Calculated properties

Formula	Space group	Method	Single-crystal elastic constant C33 [GPa]	Single-crystal elastic constant C44 [GPa]	Poisson's ratio (Hill)	Polycrystalline longitudinal sound velocity [km/s]	Transverse wave speed cT in a polycrystalline solid [km/s]	Debye temperature derived from elastic moduli [K]
Ti₂PtAl₃	R3̄m, No. 166	PBEsol	310.1	96.59	0.234	6.426	3.787	502.0